DFT results

| Crystal | Space group | Functional | Energy of formation [eV per atom] |
|---|---|---|---|
| Mg5ZnO6 | P31m | GGA-PBEsol | -2.51 |